Calculated properties

When an O atom (bonded to 1 In, 1 Ga and 1 Zn; 3.01 Å from the defect) at interstitial H (charge -1; as H on metal; nearest metals Zn at 1.7 Å, In at 1.8 Å, Ga at 2.8 Å, Ga at 2.9 Å and Ga at 3.4 Å) in amorphous phase of In-Ga-Zn-O with 1:4:1 cation stoichiometry is calculated with DFT-r2SCAN (remark: such values missed their lab check; a learned potential made the glass; usually not the lowest form at this charge), the ¹⁷O QCC (C_Q) is 4.75 MHz and the asymmetry parameter of the nuclear quadrupole interaction is 0.63.
When S on O's site in HfZrO4 (Pc) (on the O site with 2 Hf + 2 Zr neighbours at a mean 2.19 Å, net spin 1 μB at charge +5 and 0 μB at charge +4, in a metastable form at charge +4) is calculated with DFT-HSE06 (remark: it has rearranged away from the named sites; one charge is never the lowest (negative U); an unsure charge correction; a lower structure may be missing), the ΔQ (+5/+4) is 7.10 amu^½ Å and the maximum atomic displacement between charge states +5 and +4 is 0.93 Å.
We ran r2SCAN molecular dynamics on a lattice Se atom given an initial recoil energy in tungsten(IV) selenide (WSe2) (2H, PKA with 3 W neighbours, 150 atoms, T = 0 K, r2SCAN+rVV10 lattice, direction [-0.18 -0.82 1 0.12], 50° from the closest bond vector, passing 0.8 Å from the W atom 4.1 Å ahead) (remark: not checked against measurements; from the kinematics of one head-on collision with a free atom) and found that its kinematic threshold energy Eth of incident H ions for any lasting lattice damage is 986 eV, its kinematic threshold energy Eth of incident He ions for any lasting lattice damage is 267 eV, its kinematic threshold energy Eth of incident B ions for any lasting lattice damage is 116 eV, its kinematic threshold energy Eth of incident F ions for any lasting lattice damage is 78.5 eV, its kinematic threshold energy Eth of incident Ar ions for any lasting lattice damage is 55.0 eV and its kinematic threshold energy Eth of incident As ions for any lasting lattice damage is 49.1 eV.
When B on Ga's site next to interstitial Be in wurtzite GaN (P63mc) (charge 0, atom: Be with 2 N at 1.64 to 1.66 Å, 1 B at 2.00 Å and 1 Ga at 2.09 Å, part of the defect) is calculated with r2SCAN ΔSCF (remark: such values missed their lab check, which had only other elements; functionals differ on Be's initial-state shifts), the initial-state contribution to the Be 1s core-level shift relative to substitutional Be on the Ga site in charge state -1 is 0.31 eV and the final-state relaxation contribution to the Be 1s BE shift (reference: Be on the Ga sublattice at charge -1) is -0.47 eV.
We ran DFT-r2SCAN on an O atom (bonded to 1 In and 3 Zn at 1.85 to 2.13 Å) in amorphous In-Zn oxide (In:Zn = 1:3) (defect-free, quenched sample 6) (remark: such values missed their lab check; a learned potential made the glass) and found that its ¹⁷O QCC (C_Q) is 2.77 MHz and its asymmetry parameter of the nuclear quadrupole interaction is 0.65.
We ran DFT-r2SCAN on a Ga atom (bonded to 4 O; 3.54 Å from the defect) at an O vacancy holding one H (charge -1; as H on metal; the missing O was bonded to 1 In and 2 Ga; nearest metals Ga at 1.7 Å, In at 1.8 Å, Ga at 2.1 Å, Ga at 3.0 Å and Ga at 3.5 Å) in amorphous phase of In-Ga-Zn-O with 2:3:1 cation stoichiometry (remark: such values missed their lab check; a learned potential made the glass; the structure isn't a minimum in HSE06; metals trap two of the electrons, and in HSE06 such forms are almost never as stable as charge +1; includes a lasting rearrangement of the glass) and found that its gallium-71 quadrupolar coupling C_Q is -14.0 MHz and its asymmetry parameter of the nuclear quadrupole interaction is 0.57.
When the vapor-phase oxidative addition (OA) step Co(CH2CHCH2)(CO)2 + CH3OH → CoH(CH2CHCH2)(CH3O)(CO)2 is calculated with ωB97X-D3(BJ), the ΔS‡ (298 K, 1 bar, singlet path, vs. separated reactants) is -176.8 J/(mol K) and the zero-point energy of the singlet transition state relative to the separated reactants is -4.7 kJ mol⁻¹.
When Ir(Me-amd)(CO)2 adsorbed on Ir(111) precovered with 23.6 B per nm² (1.61 nm² cell, Me-amd: N,N'-dimethylacetamidinate) is calculated with rev-vdW-DF2 (remark: the surface itself rearranges; the layer rearranges into a higher form than its reference, and a lower one may exist; the search may have missed a lower arrangement of the layer), the d_max(Ir-C) within the adsorbate is 2.05 Å and the d_max(C-O) within the adsorbate is 1.31 Å.
When the Si self-interstitial next to a substitutional Bi impurity in elemental silicon (Si) (charge 0, spin 1/2, about Cs symmetry, nucleus: Si with 4 Si at 2.32 to 2.37 Å, 5.11 Å from the atom with the most spin, mean of 2 alike) is calculated with DD-PBE0 on HSE06 geometries (remark: the isotropic part lacks core polarization), the ²⁹Si isotropic hf coupling (Axx + Ayy + Azz)/3 is -41.9 MHz and the anisotropic HF interaction constant b for ²⁹Si (defined by A∥ = a + 2b) is -2.78 MHz.
When near-interface Si dangling bond (back-bonds: 2 Si, 1 O) + S, HfO2/SiO2/Si(001) (0.5 Å inside the Si from interface 4, where its bottom (001) surface meets SiO2) is calculated with TASK (remark: one site in one model; a lower structure may be missing; the passivant also bonds to other atoms; its rebonding leaves an atom further out short of a bond; the same calculation in HSE06 missed its lab check), the Et − Ev (+1/0), Si is 0.09 eV.
We ran DFT-HSE06 on interstitial O in amorphous In-Ga-Zn-O with an In:Ga:Zn atomic ratio of 3:1:2 (remark: a learned potential made the glass; not checked against measurements; it may sooner change its charge at most sites; a lower hop is often missed) and found that its standard deviation over sites of the lowest single-hop barrier (charge 0, the O-O bond passes to another pair of O) is 0.24 eV.
When a Ti-on-Hf substitution in hafnon (hafnium(IV) silicate) (charge +1, spin 1/2, about C1 symmetry, nucleus: Ti with 7 O at 1.93 to 2.23 Å, part of the defect, 2.82 Å from the atom with the most spin) is calculated with r2SCAN on HSE06 geometries, the Voronoi spin population of the atom is -0.008 electrons.
We ran BEEF-vdW on rev-vdW-DF2 geometries on an ordered monolayer of the phosphonic acid C18H39O3P (R-PO(OH)2 → RPO3H* + ½ H2, R = octadecyl) on unmodified aluminum (111) (4.84 molecules/nm², 1 per cell) (remark: this kind of calculation missed its lab check; such changes were mostly too negative; a thicker slab binds a little more weakly) and found that its work-function modification Δϕ due to the coating is -2.03 eV.
We ran DFT-r2SCAN on Mg on Si's site at the C core of the 90° Shockley partial in SiC (F-43m) (Burgers vector 1/6⟨112⟩, line along ⟨110⟩, glide plane (111), core structure: glide set, with the double-period reconstruction, one defect per 12.3 Å of line) (remark: this method missed its lab check in Si) and found that its defect–dislocation interaction energy, attraction counted as positive, Fermi energy 0.52 eV above the valence band edge is 1.88 eV and its defect–dislocation interaction energy, attraction counted as positive, Fermi energy 1.72 eV above the valence band edge is 1.10 eV.
When a chemisorbed atomic N layer on the Ru(10-10) surface (10.1 nitrogen atoms per square nanometer) is calculated with r2SCAN+rVV10 on rescaled rev-vdW-DF2 geometries (remark: the same calculation in rev-vdW-DF2 missed its lab check on pure metals; metastable, as a structure with two adatoms bonded lies lower), the ⟨E_ads⟩ per N, reference NH3(g) − 3/2 H2(g), negative if exothermic is 0.55 eV.
We ran RPBE on rescaled rev-vdW-DF2 geometries on Pd_Si in C54-TiSi2(131) (Si/Ti termination, site depth 2.8 Å) (indexed with a < b < c) (remark: the same calculation in rev-vdW-DF2 missed its lab check on pure metals) and found that its E_f(Pd_Si) with respect to solid Pd and Si is 0.68 eV and its impurity segregation energy, E(this site) − E(same site type 4.6 Å deep) is -0.43 eV.